[r2SCAN meta-GGA] triclinic KMg3AlSi3O12H2 (#1) (remark: without LO-TO splitting): highest zone-center phonon frequency = 3888 cm-1
[r²SCAN+rVV10] Rb2TeS2 (Cmc21): net magnetic moment = 0.00 μB/atom